Crystal, Space group, Case, Functional, Remark, Result
tetragonal O₆Pb₂TiZr, P4/mmm, -, PBE0, -, theoretical smallest direct gap 4.058 eV
cubic Co₂Zr, Fd3̄m, -, DFT (PBE), -, density of states at the Fermi level 1.274 states/eV per atom
BC2N, P2221, -0.8% biaxial strain in the (010) plane, DFT (PBE), -, static dielectric constant 6.7
ZrSnSSe3, -, "sheet, +3.6% uniaxial strain along a shortest lattice vector", vdW-DF-C09, doubtful, energy relative to the unstrained cell 7.781 meV/atom